Computed values

| formula | space group | case | theory | remark | mean distance to the nearest neighbour [Å] | distance between the film's outermost nuclei [Å] | shortest distance between two atoms [Å] |
|---|---|---|---|---|---|---|---|
| (0001)-oriented Ba3RuN3 surface | P63/m | slab thickness = 5.5 Å | r²SCAN | - | 2.205 | 2.905 | 1.814 |
| (001)-oriented MgYGe surface | I4/mmm | slab thickness = 7.6 Å | r²SCAN | - | 2.967 | 5.011 | 2.957 |
| SmVO4 | I41/a | (101) surface, 9.3 Å film | GGA-PBEsol | - | 1.806 | 8.144 | 1.675 |
| Ti2Pt3Cu3 | R32 | (10-10) surface, 8.1 Å film | r²SCAN | - | 2.520 | 6.621 | 2.467 |
| Ba2InO4 | I4/mmm | (001) surface, 6.6 Å film | r²SCAN | - | 2.324 | 4.258 | 2.114 |
| TaAs2 | I4/mmm | (001) surface, 8.5 Å film | r²SCAN | - | 2.703 | 7.025 | 2.699 |
| LaRhSn2 | Cmcm | (100) surface, 9.0 Å film | r²SCAN | - | 2.742 | 7.482 | 2.564 |
| MoRu3Al2 | P4/mmm | (101) surface, 8.5 Å film | r²SCAN | - | 2.516 | 7.266 | 2.432 |
| Ru3Pt2Ni | Cm | (010) surface, 4.1 Å film | GGA-PBEsol | - | 2.448 | 2.748 | 2.308 |
| (100)-oriented ordered In2S1.5Se1.5 surface | C2 | slab thickness = 9.8 Å | HSE06 | - | 2.528 | 8.107 | 2.467 |
| (001)-oriented TaMo surface | Pmmm | slab thickness = 11.4 Å | r²SCAN | - | 2.723 | 9.206 | 2.662 |
| BaCuAs | I41md | (110) surface, 4.7 Å film | HSE06 | - | 2.617 | 3.626 | 2.312 |
| (010)-oriented Be2Zn3SSe4 surface | Cm | slab thickness = 5.7 Å | HSE06 | - | 2.219 | 4.234 | 2.023 |
| MgTi2Ir2 | P4/mbm | (100) surface, 11.1 Å film | r²SCAN | - | 2.607 | 9.667 | 2.482 |
| (100)-oriented Ba2Mn3As2O2 surface | I4/mmm | slab thickness = 3.9 Å | GGA-PBEsol | not the ground state | 2.280 | 3.083 | 1.957 |
| (11-20)-oriented CaAgF3 surface | R3c | slab thickness = 8.9 Å | HSE06 | - | 2.234 | 7.639 | 2.180 |
| Au5Ag4 | I4/mmm | (100) surface, 4.3 Å film | r²SCAN | - | 2.830 | 2.813 | 2.810 |
| (10-10)-oriented LiTl2TiCl6 surface | R-3 | slab thickness = 6.0 Å | r²SCAN | - | 2.441 | 8.014 | 2.220 |
| (010)-oriented Rh2CuAl8 surface | C2/m | slab thickness = 6.8 Å | r²SCAN | - | 2.508 | 4.584 | 2.441 |
| Co5Ga4Al | P4/mmm | (101) surface, 8.3 Å film | GGA-PBEsol | - | 2.402 | 7.734 | 2.349 |
| Ta4Au | Fmmm | (001) surface, 11.3 Å film | r²SCAN | - | 2.786 | 8.873 | 2.771 |
| (11-20)-oriented Eu2O2S surface | P-3m1 | slab thickness = 5.8 Å | GGA-PBEsol | - | 2.343 | 4.011 | 2.192 |
| Ta2VC2 | R-3m | (11-20) surface, 7.7 Å film | r²SCAN | - | 2.047 | 6.137 | 1.943 |
| Rb2PBr5 | I4mm | (100) surface, 15.4 Å film | r²SCAN | - | 2.732 | 15.30 | 2.243 |